r2SCAN+SOC predicts that Ti6Ga2BC (space group C2/m) (remark: doubtful: it includes the strain energy of another functional's geometry) has a formation energy of -0.65 eV/atom. PBEsol predicts that HfPdAgSn (space group F-43m) has a formation energy of -0.38 eV/atom. PBEsol predicts that KNa2Hg3SbP (space group R3m) has a formation energy of -0.08 eV/atom. r2SCAN-L gives MnIrCoGe (space group F-43m) a formation energy of -0.28 eV/atom. r²SCAN gives ordered Mg0.25Zn0.75Se0.25S0.5Te0.25 (space group Amm2) a formation energy of -0.97 eV/atom. MACE-MPA-0 (machine-learned potential) predicts that MgNiPtZn (space group F-43m) has a formation energy of -0.47 eV/atom. PBEsol+D3(BJ) predicts that Sr3BPO3 (space group P63/mmc) has a formation energy of -2.60 eV/atom. WC gives Lu2PdZnO6 (space group R-3) a formation energy of -2.14 eV/atom.